Crystal	Space group	Case	Method	Remark	Formation enthalpy [eV]
ScAl$_3$C$_3$	#194	neutral Al$_{\mathrm{i}}$ center, relative to the pure elements, supercell of 42 atoms	DFT (r2SCAN)	doubtful	4.3
CuAu-ordered GaAlAs$_2$	#115	neutral Al$_{\mathrm{Ga}}$ center, relative to the pure elements, supercell of 32 atoms	PET-OMat-S+D3(BJ) (machine-learned potential)	-	-0.2
Cd$_3$Zn$_3$S$_5$Se	#156	neutral Va$_{\mathrm{Zn}}$ center (site 3 of 3), relative to the pure elements, supercell of 36 atoms	MACE-MPA-0 (machine-learned potential)	-	3.2
InGaPSb	#160	neutral Va$_{\mathrm{Ga}}$ center, -0.75% biaxial strain in the (0001) plane of the ordered structure, 28-atom supercell, referenced to the pure elements	revTPSS	doubtful: it includes the strain energy of another functional's geometry	1.9
KMgAs	#59	neutral Va$_{\mathrm{Mg}}$ center, -3% biaxial strain in the (100) plane of the ordered structure, 24-atom supercell, referenced to the pure elements	MACE-MPA-0 (machine-learned potential)	-	2.6
WSSe	#164	neutral Va$_{\mathrm{S}}$ center, +1.5% biaxial strain in the (0001) plane of the ordered structure, 24-atom supercell, referenced to the pure elements	DFT (LDA)	doubtful: it includes the strain energy of another functional's geometry	4.0
2H-aluminum phosphide	-	neutral Va$_{\mathrm{P}}$ center, P-rich environment, 36 atoms per supercell	PET-OMat-S (machine-learned potential)	-	3.8
BiSbTe$_3$	#160	neutral Va$_{\mathrm{Bi}}$ center, relative to the pure elements, supercell of 35 atoms	PET-OMat-S+D3(BJ) (machine-learned potential)	-	1.7
boron phosphide	#44	neutral Va$_{\mathrm{B}}$ center, biaxially strained by -1.2% in the (110) plane, supercell of 32 atoms, phosphorus-rich	PET-OMat-S (machine-learned potential)	-	2.9
Na$_6$SbBi	#187	neutral Li$_{\mathrm{i}}$ center, relative to the pure elements, supercell of 24 atoms	SCAN	doubtful: it includes the strain energy of another functional's geometry	0.5
In$_5$P$_2$AsSb$_2$	#1	neutral Va$_{\mathrm{Sb}}$ center (site 1 of 2), relative to the pure elements, supercell of 30 atoms	DFT (r2SCAN)	-	2.4
WMoSe4	Pmmn	neutral W-on-Mo antisite, 24-atom cell, from the pure elements	rev-vdW-DF2	-	0.4